First-principles data

tetragonal Ru2CrV in P4/mmm, No. 123 by LDA (remark: doubtful: it includes the strain energy of another functional's geometry) => energy of mixing from VRu and CrRu in the Pm-3m structure -13.20 meV/atom
V3CrRu4 in Im-3m by LDA (remark: doubtful: it includes the strain energy of another functional's geometry) => energy of mixing from VRu and CrRu in the Pm-3m structure -12.54 meV/atom